Computed values

With r2SCAN, we obtain for CeP2 (space group Cc, No. 9) an average atomic basin volume of cerium from Bader analysis of 20.2 Å3 and an average atomic basin volume of phosphorus from Bader analysis of 23.2 Å3.
Calculations on Ca3In4Ge2 (space group P-62m) with r2SCAN yield a compression modulus of 48 GPa.
With r2SCAN, we obtain for Y2AgGa (space group Amm2, No. 38) a magnetic moment of 0.1 μ_B/atom.
Calculations on Ba2HI2Cl (space group P-4m2, No. 115) with r2SCAN+rVV10 yield an E above hull of 59 meV per atom, an E_coh per atom of 3.82 eV per atom, a mass density of 4.79 g/cc and a DFT+SOC formation energy of -1.975 eV per atom.